Simulation summary

LAK with a full core hole on r²SCAN geometries predicts that an O atom (neighbours Zn at 1.93 Å (which has 4 O), In at 2.05 Å (5 O), In at 2.13 Å (6 O)) in In-Zn-O in the amorphous phase (In:Zn at. ratio 5:1) (defect-free, quenched sample 5, 1 eV broadening, energy scale calibrated to ZnO's measured peak) (remark: not checked against measurements; a learned potential made the glass) has a peak cross-section of the O K-edge absorption (1st of 3 peaks) of 1.02 Mb, a peak cross-section of the O K-edge absorption (2nd of 3 peaks) of 0.66 Mb and a peak cross-section of the O K-edge absorption (3rd of 3 peaks) of 0.59 Mb. r²SCAN with semicore states gives a Zn atom (bonded to 5 O at 1.99 to 2.20 Å) in In-Zn-O in the amorphous phase (In:Zn at. ratio 2:1) (defect-free, quenched sample 7) (remark: such values missed their lab check; a learned potential made the glass) a quadrupole coupling C_Q of ⁶⁷Zn of -21.1 MHz. r²SCAN with half a core hole predicts that an O atom (neighbours Ga at 1.91 Å (which has 4 O), In at 2.11 Å (5 O), In at 2.17 Å (6 O), Ga at 2.19 Å (5 O)) in In-Ga-O in the amorphous phase (In:Ga at. ratio 2:1) (defect-free, quenched sample 1, 1 eV broadening, energy scale calibrated to ZnO's measured peak) (remark: such values missed their lab check; a learned potential made the glass) has an onset of the O K-edge absorption (where the cross-section reaches 0.25 Mb) of 532.01 eV, a centroid of the O K-edge absorption (over 528 to 548 eV) of 539.00 eV, a peak energy of the O K-edge absorption (1st of 5 peaks) of 533.6 eV, a peak energy of the O K-edge absorption (2nd of 5 peaks) of 535.2 eV, a peak energy of the O K-edge absorption (3rd of 5 peaks) of 537.2 eV and a peak energy of the O K-edge absorption (4th of 5 peaks) of 539.6 eV. HSE06 on r²SCAN geometries gives an O atom (bonded to 2 In and 1 Ga; to 3 In and 1 Ga without the defect; 2.37 Å from the defect) at an O vacancy (charge +2; the missing O was bonded to 2 In and 1 Ga; nearest metals Ga at 2.1 Å, In at 2.4 Å, In at 2.4 Å, Zn at 2.9 Å and In at 3.5 Å) in amorphous In-Ga-Zn oxide (In:Ga:Zn = 10:1:1) (remark: such values missed their lab check; a learned potential made the glass) a quadrupole coupling C_Q of ¹⁷O of 5.08 MHz. PBEsol on HSE06 geometries predicts that a Si-on-Y substitution (Si_Y) in cubic yttrium sesquioxide (charge +2, spin 1/2, on the Y site with 6 O at a mean 2.28 Å, about C1 symmetry, nucleus: Y with 6 O at 2.21 to 2.48 Å, 2.23 Å from the atom with the most spin) (remark: the isotropic part lacks core polarization) has an isotropic ⁸⁹Y hyperfine coupling a of 6.83 MHz and an axial ⁸⁹Y hyperfine coupling b (A∥ = a + 2b) of 0.13 MHz. r2SCAN gives the Fe-Ge pair (Fe_Ga–Ge_Ga) in β-gallium sesquioxide (space group C2/m, monoclinic) (in its lowest form at each charge) (remark: the pair may not be bound; the supercell may bias an open shell's anisotropy; not checked against measurements) a lowest principal value of the elastic dipole (positive if it expands the crystal) (charge +2, Fermi level at the valence band top) of -3.8 eV, a middle principal value of the elastic dipole (positive if it expands the crystal) (charge +2, Fermi level at the valence band top) of -3.1 eV and a highest principal value of the elastic dipole (positive if it expands the crystal) (charge +2, Fermi level at the valence band top) of 2.5 eV. HISS gives an O vacancy with added 2 F near the interface of SiO2 on the polar faces of 4H-SiC (3.1 Å into the amorphous SiO2 from interface 1, the Si face, (0001), of 4H-SiC against SiO2) (remark: one site in one model; its depth differs with its charge; not checked against measurements) a passivation reaction energy (negative if exothermic) exchanging atoms with F2 molecules (Fermi level at mid-gap of 4H-SiC) of -10.30 eV and a passivation reaction energy (negative if exothermic) from 2 HF, releasing H2 (Fermi level at mid-gap of 4H-SiC) of -4.22 eV. HSE06 on r²SCAN+rVV10 geometries gives Be-Sn co-doped wurtzite AlN with 12.5% Be and 12.5% Sn on the cation sites (stress-free, one quasi-random Al36Be6Sn6N48 cell, uniform polarization reversal through the layered hexagonal structure) a theoretical band gap (at the transition state) of 2.65 eV. RPBE on rescaled PBEsol geometries predicts that 10-atom triangular titanium adislands on the (0001) face of titanium (Ti) (space group P6_3/mmc, hexagonal) (unreconstructed, one layer high on the crystal's own sites, 6×6 cell, one bounded by A steps (square microfacets) and one by B steps (triangular microfacets)) (remark: not checked against measurements; includes the corners and the periodic images) has an energy of the A-step island minus the B-step island's of 190 meV and an energy of the A-step island minus the B-step island's (per atomic spacing of perimeter) of 14.1 meV. TASK gives O vacancy with added F near the amorphous La2O3/amorphous SiO2 interface (6.1 Å into the amorphous La2O3 from interface 1) (remark: one site in one model; includes a wider rearrangement of the stack; involves a charge at which the stack's own anions bond to each other; the same calculation in HSE06 missed its lab check) a transition level above valence band of amorphous La2O3 (+3/+1) of 0.72 eV. r²SCAN+rVV10 predicts that the reaction Al-O + NH3 → Al-NH2 + H-O of one molecule with one Al-O bond in amorphous phase of LaAlO3 (at one 1.79 Å bond picked as typical, with the attacked Al bonded to 4 O, and the leaving O to 2 Al and 1 La at angles of 93° and 126° to the bond) (remark: a learned potential made the glass; other bonds change too; includes a lasting rearrangement of the glass) has a zero-point correction to the energy of the molecule beside the bond before it reacts (relative to the free gas and the empty glass) of 0.12 eV. r²SCAN ΔSCF predicts that the Ge-Si pair (Ge_Zr–Si_Zr) in m-zirconium(IV) oxide (charge 0, atom: O with 1 Si at 1.67 Å and 2 Zr at 2.34 to 2.38 Å, 1.7 Å from the defect) (remark: such values missed their lab check) has a core-level O 1s binding-energy shift (relative to the same site in the perfect crystal) of 0.27 eV, a core-level O 1s binding-energy shift (relative to the mean over O's sites in the perfect crystal) of 0.49 eV, an initial-state part of the O 1s shift (relative to the same site in the perfect crystal) of -0.04 eV and a final-state (screening) part of the O 1s shift (relative to the same site in the perfect crystal) of 0.31 eV. HISS predicts that a Sc substitutional (Sc_C) in carbon (C) (space group Fd-3m, cubic) (net spin 1 μB at charge 0 and 0 μB at charge -1) (remark: such values missed their lab check) has a vertical emission energy if radiative (electron capture at charge 0) of 3.37 eV, a vertical photoionization energy (electron release from charge -1) of 4.16 eV, a vertical emission energy if radiative (hole capture at charge -1) of 1.86 eV and a vertical photoionization energy (hole release from charge 0) of 2.65 eV. HSE06 on r²SCAN geometries predicts that interstitial Cl at the Frank partial of vacancy type in elemental silicon (Si) (space group Fd-3m, cubic) (Burgers vector 1/3⟨111⟩, line along ⟨110⟩, fault plane (111), core structure: 5/7 ring, with every atom fourfold, one defect per 15.4 Å of line) (remark: not checked against measurements) has a most stable charge state (at the core, Fermi level at mid-gap) of 1 e, a most stable charge state (in the bulk, Fermi level at mid-gap) of 1 e, a transition level above the bulk valence band (+1/-1, at the core) of 0.79 eV and a transition level above the bulk valence band (+1/0, in the bulk) of 1.10 eV. r2SCAN predicts that an interstitial Mn atom in amorphous hydrogenated silicon carbonitride, a-SiCN:H, containing 39 at.% H (charge 0, mean over cells) (remark: the glass is a bond-switching model) has a Bader charge of Mn (at the start of migration) of 1.14 e, a net spin moment (at the start of migration) of 5 μB, a distance from Mn to its nearest atom (at the start of migration) of 1.87 Å and a strain energy of the glass (at the start of migration) of 4.31 eV. r²SCAN with semicore states predicts that a Zn atom (bonded to 3 O at 1.81 to 2.04 Å) in Ga-Zn-O in the amorphous phase (Ga:Zn at. ratio 1:5) (defect-free, quenched sample 7) (remark: such values missed their lab check; a learned potential made the glass) has a quadrupole coupling C_Q of ⁶⁷Zn of 50.8 MHz. HISS predicts that a regular silicon–oxygen bond near the interface of HfO2/SiO2 on Si0.75Ge0.25(001) strained to silicon (1.7 Å into the amorphous SiO2 from interface 1, the upper (001) face of Si0.75Ge0.25 against SiO2, total charge 0, reaction: among the atoms of Si-O + H2O, a step that breaks Hf-O and O-H and forms O-H and Si-O) (remark: one path at one site in one model; a more direct path may be much lower; an end point may not be fully relaxed; not checked against measurements) has an energy of the transition state relative to the neutral site alone and H2O in the gas of 1.59 eV. PBEsol + non-self-consistent spin-orbit coupling on rescaled r²SCAN geometries predicts that an unsupported (100) film with a thickness of 0.43 nm, made of ditungsten nitride (W2N) (space group I4_1/amd, tetragonal) (2 atomic layers, 300 K, current along [001]) (remark: not checked against measurements) has a ballistic conductance per width (Fermi level shifted by -0.2 eV) of 4.41 G₀/nm, a ballistic conductance per width (Fermi level shifted by -0.1 eV) of 3.60 G₀/nm, a ballistic conductance per width (Fermi level shifted by +0.1 eV) of 3.47 G₀/nm and a ballistic conductance per width (Fermi level shifted by +0.2 eV) of 3.05 G₀/nm. PBEsol on rescaled r²SCAN geometries gives an unsupported (001) film with a thickness of 0.59 nm, made of tantalum monoarsenide (TaAs) (space group I4_1md, tetragonal) (4 atomic layers, unlike faces with the top one Ta-terminated, with 8.4 O atoms/nm² adsorbed in an ordered layer on the top face, 300 K, current along the less conductive in-plane <100> axis) (remark: not checked against measurements) a ballistic conductance per width (Fermi level shifted by -0.2 eV) of 3.50 G₀/nm, a ballistic conductance per width (Fermi level shifted by -0.1 eV) of 2.96 G₀/nm, a ballistic conductance per width (Fermi level shifted by +0.1 eV) of 3.09 G₀/nm and a ballistic conductance per width (Fermi level shifted by +0.2 eV) of 3.23 G₀/nm. r2SCAN predicts that NbP (space group I41md) (NbAs-type structure) has a Bader charge of P (on the site beside 6 Nb) of -1.20 e and a Bader charge of Nb (on the site beside 6 P) of 1.20 e. transition-state theory with Eckart tunneling on ωB97M-V//ωB97X-D3(BJ) gives the gas-phase proton-transfer reaction Si(CH3)3(NH2) + NH3 → Si(CH3)2(NH2)2 + CH4 (remark: this method missed its lab check on rates) a log10 of the reaction probability per collision (100 °C, high-pressure limit) of -31.9, a log10 of the reaction probability per collision (200 °C, high-pressure limit) of -26.3, a log10 of the reaction probability per collision (300 °C, high-pressure limit) of -22.5 and a log10 of the reaction probability per collision (400 °C, high-pressure limit) of -19.9. DD-r²SCAN predicts that the B-C pair (B_Si–C_i) in 4H-carborundum (in its lowest form at each charge) (remark: its two charges lie on unlike sites or axes; not checked against measurements) has a transition level above valence band (+1/0) of 1.80 eV, a pressure coefficient of the transition level's height above the valence band (+1/0) of 5 meV/GPa and a pressure coefficient of the transition level's depth below the conduction band (+1/0) of -2 meV/GPa. r²SCAN ΔSCF on r²SCAN+rVV10 geometries gives an F atom (in C4F4; bonded to C; F-C 1.37 Å; one of 2 alike) of reacted hexafluorobutadiene (split into 2 × F (on Al) and C4F4 (on Al and Ni)) on bare NiAl (110) substrate (coverage 1.08 per nm²) (remark: not checked against measurements; other products may be lower) a core-level F 1s binding-energy shift (relative to F bonded to C in gaseous C4F6, a weighted mean over 6 such atoms, after adding the adsorbate-free surface's work function) of -3.80 eV, an initial-state part of the F 1s shift (relative to F bonded to C in gaseous C4F6, a weighted mean over 6 such atoms, after adding the adsorbate-free surface's work function) of -0.89 eV and a final-state (screening) part of the F 1s shift (relative to F bonded to C in gaseous C4F6, a weighted mean over 6 such atoms, after adding the adsorbate-free surface's work function) of -2.91 eV. RPBE//rev-vdW-DF2 predicts that SiH2I(ads) on (Co,Si)-terminated CoSi(100) with I preadsorbed at 5.1 nm⁻² (1.17 nm² cell) (remark: the same calculation in rev-vdW-DF2 missed its lab check on clean surfaces; the search may have missed a lower arrangement of the layer) has a formation energy (against SiH4(g), HI(g) and H2(g)) of 0.71 eV and a change in adsorption energy from the clean surface (positive if weaker) of 2.49 eV. RPBE//rev-vdW-DF2 predicts that Ru(Me-amd)2(CO)2 adsorbed on Ru(0001) precovered with 15.7 Zn per nm² (1.59 nm² cell, Me-amd: N,N'-dimethylacetamidinate) (remark: the same calculation in rev-vdW-DF2 missed its lab check on clean surfaces) has an adsorption energy (negative if bound) of 0.36 eV. r²SCAN ΔSCF on r²SCAN+rVV10 geometries gives a C atom (in C13H17HfO; bonded to H, 2 C and Hf; one of 8 alike) of the adsorbed product of the step O-H* + Hf(MeCp)2Me(OMe) → O-Hf(MeCp)2(OMe)* + CH4 on hydroxylated (-111) surface of monoclinic HfO2 with 2.3 terminal and 2.3 bridging OH groups per nm² (coverage 0.76 per nm²) (remark: not checked against measurements; the product may have lower forms) a core-level C 1s binding-energy shift (relative to C bonded to H, 2 C and Hf in gaseous Hf(MeCp)2Me(OMe), a mean over 4 such atoms) of -0.04 eV, an initial-state part of the C 1s shift (relative to C bonded to H, 2 C and Hf in gaseous Hf(MeCp)2Me(OMe), a mean over 4 such atoms) of 0.85 eV and a final-state (screening) part of the C 1s shift (relative to C bonded to H, 2 C and Hf in gaseous Hf(MeCp)2Me(OMe), a mean over 4 such atoms) of -0.89 eV. r2SCAN gives Pd at an Ru site in a-Ru50Ti50 (mean over sites) (remark: a learned potential made the glass) a Bader charge of Pd of -1.13 e, a Bader volume of Pd of 19.4 Å³, a magnetic moment of Pd of 0 μB and a distance from Pd to its nearest atom of 2.55 Å. r2SCAN gives substitutional Sn on the Zn site at a pure-edge threading dislocation (b = a) in zinc monoxide (ZnO) (space group P6_3mc, hexagonal) (Burgers vector 1/3⟨11-20⟩, line along [0001], glide plane (1-100), core structure: 8 ring, one defect per 10.4 Å of line) a distance from Sn to its nearest atom (in the bulk, charge +2) of 1.97 Å and a Löwdin charge of Sn (in the bulk, charge +2) of 1.56 e. G0W0@ωB97X-D3(BJ)//ωB97X-D3(BJ) predicts that gaseous AsMe2(OtBu) (name: (tert-butoxy)dimethylarsine) has a binding energy of occupied level 7 (counted from the highest, with levels of like energy grouped) of 13.1 eV, a binding energy of occupied level 8 (counted from the highest, with levels of like energy grouped) of 13.9 eV, a binding energy of occupied level 9 (counted from the highest, with levels of like energy grouped) of 14.3 eV, a binding energy of occupied level 10 (counted from the highest, with levels of like energy grouped) of 14.6 eV, a binding energy of occupied level 11 (counted from the highest, with levels of like energy grouped) of 15.3 eV and a binding energy of occupied level 12 (counted from the highest, with levels of like energy grouped) of 15.7 eV. PBEsol on r²SCAN geometries gives an extra Sr atom in methyl-doped organosilicate glass (SiCOH) at one CH3 to three Si (Fermi level at mid-gap) (remark: not checked against measurements; the glass is a bond-switching model) a most stable charge state of 2 e. optB88-vdW//rev-vdW-DF2 gives SiH3Cl* → SiH3* + Cl* on Si-terminated PtSi(011) (b < a < c) with 15.8 Si nm⁻² preadsorbed (1.58 nm² cell) (remark: not checked against measurements; the surface itself rearranges; the layer rearranges into a lower form than its reference; the search may have missed a lower arrangement of the layer) a reaction energy (each species adsorbed separately) of -1.48 eV. r2SCAN predicts that Pt migration by the vacancy mechanism in TaN (space group P-62m) (on Ta's site, paired with a vacancy of Ta) (remark: this method missed its lab check; may not be converged with the cell's size) has an activation energy of diffusion at a fixed vacancy concentration of 3.46 eV.